Calculated properties

r2SCAN + a wind-force scattering model gives the exchange of a solute Hf atom with a neighboring W vacancy in W (Im-3m) (jump distance 2.74 Å, fractional displacement (0.5, 0.5, 0.5)) (remark: this method missed its lab check; its sign is often wrong in transition metals) a wind effective valence times resistivity, K, with the current parallel to the atomic jump (negative sign for a wind force along the electron flow) of 46 μΩ cm.